First-principles data

[r²SCAN] WRu2Si, (110)-oriented slab, about 8 Å thick (on the ordered crystal's own axes), with Fe for the outermost Ru: theoretical band gap Eg = 0.00 eV
[HSE] (100) tetragonal TaNbIn surface (space group I4mm), 5.2 Å film: theoretical band gap Eg = 0.00 eV
[MS-PBEl] Pd3In2Sb, (110)-oriented slab, about 12 Å thick (on the ordered crystal's own axes), with Tl for the outermost In: theoretical band gap Eg = 0.00 eV
[HSE12s] trigonal Cs2PdTeO6 (space group P-3m1): theoretical band gap Eg = 4.20 eV
[r²SCAN] CrAl, (110)-oriented slab, about 11 Å thick, with In for the outermost Al (remark: doubtful): theoretical band gap Eg = 0.00 eV
[r²SCAN] orthorhombic HgZn4STe4 (space group Imm2): theoretical band gap Eg = 1.06 eV
[r²SCAN] tetragonal Rb2PdH2 (space group I4/mmm): theoretical band gap Eg = 1.35 eV
[r²SCAN] HgZn2Te3 (space group Cc): theoretical band gap Eg = 0.92 eV
[r²SCAN] EuRu2As2, (101) film, about 8 Å thick, with P for the outermost As: theoretical band gap Eg = 0.00 eV
[HSE] Cu4In2Al2S6TeSe (space group P1): theoretical band gap Eg = 1.84 eV
[HSE] (110) tetragonal Ta3Ni2 surface (space group I4/mmm), 4.5 Å film: theoretical band gap Eg = 0.00 eV
[GGA-PBEsol] (010) monoclinic RbKSe5 surface (space group Cm), 21.0 Å film: theoretical band gap Eg = 0.66 eV
[HISS] (101) tetragonal ScPd5Zn4 surface (space group P4/mmm), 9.3 Å film: theoretical band gap Eg = 0.00 eV
[PBEsol+D3(BJ)] tetragonal LuAlHF5 (space group I4mm): theoretical band gap Eg = 6.62 eV
[HSE] (11-20) trigonal HfTiNbN3 surface (space group P3m1), 9.3 Å film: theoretical band gap Eg = 0.00 eV
[HSE] GaAs (space group P42/mnm), (100) surface, 6.9 Å film: theoretical band gap Eg = 1.48 eV; vs measured: GaAs (phase not stated): band gap = 1.42 eV (approximate, undoped)
[GGA-PBEsol] (11-20) rhombohedral BaSrMgPd surface (space group R3m), 9.1 Å film: theoretical band gap Eg = 0.00 eV
[HSE] K4SrCd3Bi4 (space group I-42m): theoretical band gap Eg = 0.47 eV
[HSE] (110) tetragonal CaY2Pd surface (space group P4/mmm), 7.5 Å film: theoretical band gap Eg = 0.00 eV
[MS0] hexagonal ZrTi2N3 (space group P-62c): theoretical band gap Eg = 0.00 eV
[GGA-PBEsol] NbRu3, (0001)-oriented slab, about 9 Å thick, with Pt for the outermost Ru: theoretical band gap Eg = 0.00 eV
[HSE] (110) tetragonal Mn3Co surface (space group P4/mmm), 3.9 Å film: theoretical band gap Eg = 0.00 eV
[HSE12s] (010) orthorhombic Nb3Pd surface (space group Cmmm), 8.7 Å film: theoretical band gap Eg = 0.00 eV
[HSE] rhombohedral Zr3TaC2N2 (space group R-3m): theoretical band gap Eg = 0.00 eV